Computed values

Task: estimate the transition-state theory on optB88-vdW//r2SCAN+rVV10 result for HfCl4 adsorbed on a full inhibitor layer of (dimethylamino)dimethyl(3,3,3-trifluoropropyl)silane (bound by SiMe2(C2H4CF3)(NMe2) + H* → SiC5H10F3* + C2H7N; 2.1 per nm²) on non-crystalline SiO2 with 4.1 surface OH groups per square nanometer (surface cell area 1.45 nm²) (remark: not checked against measurements; one patch of a glass that a learned potential made; the slab has a lower form; with estimated vibrations).
Answer: Arrhenius activation energy of molecular desorption (250 °C) 0.73 eV, log10 of the rate constant of molecular desorption in s⁻¹ (150 °C) 8.6, log10 of the rate constant of molecular desorption in s⁻¹ (250 °C) 10.3 and log10 of the rate constant of molecular desorption in s⁻¹ (350 °C) 11.4

Task: estimate the transition-state theory on r2SCAN+rVV10 result for Mo(CO)6 adsorbed on a full inhibitor layer of 1,2,4-triazole (bound by triazole → C2H2N3* + ½ H2; 5.6 per nm²) on TiN (100), bare (surface cell area 1.78 nm²) (remark: not checked against measurements; with estimated vibrations).
Answer: Arrhenius activation energy of molecular desorption (250 °C) 0.55 eV, log10 of the prefactor of molecular desorption in s⁻¹ (250 °C) 16.4, log10 of the rate constant of molecular desorption in s⁻¹ (150 °C) 9.8, log10 of the rate constant of molecular desorption in s⁻¹ (250 °C) 11.1 and log10 of the rate constant of molecular desorption in s⁻¹ (350 °C) 11.9